Simulation summary

At the r2SCAN+U level, Na5Fe3O8 [P-1] shows a computed least direct gap of 0.56 eV. According to HSE06, strontianite (SrCO₃) [Pnma, orthorhombic] has a computed least direct gap of 6.47 eV.